DFT results

Within r²SCAN+rVV10, MoCl5 adsorbed on a full inhibitor layer of acetic acid (bound by AcOH → C2H3O* + O* + ½ H2; 3.9 per nm²), less one molecule per cell, on Mo (110), bare (simulation cell cross-section 1.54 nm²) is found to have a shortest Cl–Mo distance between the molecule and the surface (Cl in the molecule, Mo in the surface) of 2.54 Å, a minimum interatomic distance between Mo of the adsorbed molecule and O of the inhibitor layer of 2.09 Å, a precursor Mo height above the top non-hydrogen atom of the undisturbed layer of 0.0 Å and a Bader net charge of the adsorbate of -1.25 e.